First-principles data

crystal  space group  system  theory  remark  E_form (EF at midgap) [eV]
In3GaO6  Ia-3, no. 206  point defect Co_Ga, in the growth that favours it most  r2SCAN with HSE06 band edges  -  0.55
Mg(NH3)2Cl2  C2/m, no. 12  point defect Al_Mg, in equilibrium with the phases into which the crystal would decompose  r2SCAN+rVV10 with HSE06 band edges  The perfect crystal gains by a distortion that a defect or a carrier set off in another calculation, so it is probably unstable at 0 K, and these numbers are for the undistorted form  0.74